First-principles data

Crystal  Space group  Case  Method  Result
B2PAs  I-42d, #122  uniaxially strained by -4.5% along [110]  DFT-PBEsol  strain energy Es 29.62 meV per atom; σ_uniaxial (tensile > 0) -17.46 GPa
C40 CrSi2  -  under biaxial strain of -3% in the (0001) plane, other dimensions fixed  PET-MAD-S 1.6 (machine-learned potential)  strain energy Es 31.34 meV per atom; mean biaxial stress (tension positive) -15.69 GPa
LiNbO3-type ZnGeO3  R3c, #161  applied [1-100]–[11-20] shear of +3.6%  MACE-MPA-0 (machine-learned potential)  strain energy Es 4.018 meV per atom; shear component of the stress tensor 3.599 GPa
Heusler TiFe2Sn  -  applied [001]–[110] shear of +1.8%  MACE-MPA-0 (machine-learned potential)  strain energy Es 1.461 meV per atom; shear component of the stress tensor 1.891 GPa